{"compound": "In2Al2PSb3", "space_group": "Pmm2", "method": "r2SCAN+D4", "remark": "doubtful", "mean electron effective mass [m_e]": 0.15}